{"formula": "Al₃InP₃Sb", "sg": "Pmm2", "xc": "rSCAN", "cell volume per atom [Å³/atom]": 23.7}
{"formula": "InGa5N5As", "sg": "P3m1", "xc": "GAM", "computed band gap Eg [eV]": 0.00}
{"formula": "AlIn₂NSb₂", "sg": "F222", "xc": "HSE06", "computed band gap Eg [eV]": 0.00}
{"formula": "Sn₂Si₄C₃Ge₃", "sg": "Pmm2", "case": "biaxially strained by +2% in the (010) plane", "xc": "r2SCAN", "total energy per atom referenced to zero strain [meV per atom]": 8.958, "direction-averaged in-plane stress σip (positive for tension) [GPa]": 4.235}